Simulation summary

CrIn3Bi12O28 [No. 1], (103) face; r2SCAN; surface energy per unit area 0.57 J/m2